Calculated properties

Calculations on Al2AgCo(110) surface (P4/mmm, no. 123) (film 4.0 angstroms in thickness) with PBEsol yield a work function of 4.60 eV.
Calculations on an Au-for-Cd substitution (AuCd) in CdS (R3m, no. 160) ((111)-oriented, in-plane biaxial strain of -0.75%, 1 of 16 sites doped) with PBEsol yield a lattice constant a of 4.094 Å, a lattice constant c of 10.09 Å, a mean distance from the doped site to its 4 nearest neighbours of 2.451 Å and a change in volume per atom of -0.491 %.
Experimentally, bulk CdTe (F-43m) has a band gap of 1.4 eV (298 K, direct). Calculations on the (110) surface of zinc-blende CdTe (F-43m) (11.6 Å film) with PBE yield a calculated smallest direct gap of 1.422 eV.
With PBEsol, we obtain for a Cd-for-Al substitution (CdAl) (site 1 of 2) in ordered Ga0.6Al0.4N (Cm, no. 8) (1 out of 6) a substitution energy of 5.70 eV.
Calculations on a C-for-N substitution (CN) (next to 5 Hf and 1 Ti) in ordered Hf0.5Ti0.5N (P4/nmm, no. 129) (C doping level: 25%) with revPBE+SOC yield a density of states within about 0.4 eV of the Fermi level of 0.351 states/eV per atom.
With PBEsol, we obtain for Pb3GeSn2(010) surface (Imm2, no. 44) (film 20.9 angstroms in thickness) a work function of 4.27 eV.
Calculations on SiGe5P8 (Pm) with PBE yield a volume of 23.8 Å³/atom.
Calculations on ordered Mg0.25Zn0.75O (R3m, no. 160) with PBEsol yield a volume of 11.9 Å³/atom.